DFT results

Cs₂K₂H₃Br (space group Pmmm) by r²SCAN → conduction-band effective mass 0.81 m0
K₂NaSb (space group F4̄3m) by mTASK → conduction-band effective mass 0.30 m0
ordered Mg₀.₂Zn₀.₈Se₀.₂Te₀.₈ (space group Imm2) by PBEsol+U → conduction-band effective mass 0.11 m0
ordered KCaI₀.₅Br₂.₅ (space group Amm2) by r²SCAN → conduction-band effective mass 0.83 m0
GaNbO4 (space group I-4m2) by PBEsol (remark: doubtful) → conduction-band effective mass 0.53 m0
CaAlSbO (space group P6₃mc) by r²SCAN (remark: doubtful: two programs disagree under PBEsol) → conduction-band effective mass 0.27 m0
K₂Na₂SiCN₄ (space group Cm) by r²SCAN → conduction-band effective mass 0.60 m0
AgScS2 (space group P-4m2) by PBEsol → conduction-band effective mass 1.54 m0